DFT results

model 4 of a 4H-SiC slab with SiO2-covered polar surfaces, C atom (bonded to 1 H at 1.09 Å and 3 Si at 1.86 to 1.88 Å; 0.8 Å into the 4H-SiC from the interface at the C face (000-1) of 4H-SiC) in a stack by HSE06 hybrid DFT (remark: one small model of the interface) => C IAO charge (ground state) -1.00 e